DFT results

Compound & Functional & Breaking Ti-C bond distance at the TS [Å] & ν$_{imag}$ of the transition state (magnitude, slab frozen) [cm^-1] & q$_{Bader}$(ads) at the TS [e] & ZPE correction to E$_a$,fwd [eV] \\
\hline
reaction Ti(N(CH3)2)2(Cp)* → Ti(N(CH3)2)2* + (Cp)* on Si/Ti-terminated C54-TiSi2(131) (axes a < b < c) & rev-vdW-DF2 & 2.97 & 37 & -1.11 & -0.17 \\